{"formula": "Y3N2", "sg": "P-3m1, no. 164", "xc": "DFT-HSE06", "DOS near E_F (about ±0.2 eV) [states/eV per atom]": 0.248}
{"formula": "ordered AlP0.5As0.5", "sg": "R-3m, no. 166", "case": "(0001) biaxial strain, ε = +2.4%", "xc": "DFT-r2SCAN", "DOS near E_F (about ±0.2 eV) [states/eV per atom]": 0.306, "energy relative to the unstrained structure [meV/atom]": 10.70, "average in-plane stress (tensile positive) [GPa]": 4.101}
{"formula": "ScTaAl4", "sg": "F-43m, no. 216", "xc": "BEEF-vdW", "DOS near E_F (about ±0.2 eV) [states/eV per atom]": 0.278}
{"formula": "1T-PtSe2", "sg": "P-3m1, no. 164", "case": "+2.25% [11-20]/[0001] shear strain", "xc": "r2SCAN+SOC", "DOS near E_F (about ±0.2 eV) [states/eV per atom]": 0.146}